DFT results

* TlAt [Fm-3m]: LAK volume 49.0 Å³/atom
* CoPt2Pd2 [I4/mmm]: SevenNet-l3i5 (machine-learned potential) volume 14.5 Å³/atom
* rhombohedral In4CuAu2 [R-3m, No. 166]: PET-OMat-S (machine-learned potential) volume 22.9 Å³/atom
* CdPbCl6 [R-3]: mBEEF volume 27.3 Å³/atom
* tetragonal SnHg2SiP4 [I-4, No. 82]: PET-OMAD-S+D3(BJ) (machine-learned potential) volume 22.2 Å³/atom
* Tl2CdZnF6 [Fm-3m]: DFT-HSE06 volume 16.0 Å³/atom
* rhombohedral AlGaIn2P4 [R3m, No. 160], biaxial ε_∥ = +0.8%, (0001) plane: DFT-r2SCAN volume 23.3 Å³/atom
* trigonal Sn4HfSe10 [P-3m1, No. 164], biaxial ε_∥ = +1.5%, (0001) plane: rev-vdW-DF2 volume 26.5 Å³/atom
* Fr2PdH4 [I4/mmm]: r2SCAN+rVV10 volume 25.0 Å³/atom
* anti-Ruddlesden–Popper Ca4As2O: DFT-PBEsol volume 22.2 Å³/atom
* Ba2Os3O8 [C2/m]: PET-OMat-S (machine-learned potential) volume 15.6 Å³/atom
* trigonal PtAgB [P-3m1, No. 164]: DFT-PBEsol volume 13.0 Å³/atom
* orthorhombic Hg5STe4 [Imm2, No. 44]: Stillinger-Weber (force field) volume 31.7 Å³/atom
* trigonal Ga2In4P5As [P3m1, No. 156], uniaxial strain ∥ [1-100]: +3%: DFT-PBEsol volume 24.4 Å³/atom
* C6H4F4Br2P2 [P-1], at 4.5 GPa: DFT (LDA) volume 11.6 Å³/atom
* triclinic C18H12P4 [P-1, No. 2], under 2 GPa: rVV10 volume 10.9 Å³/atom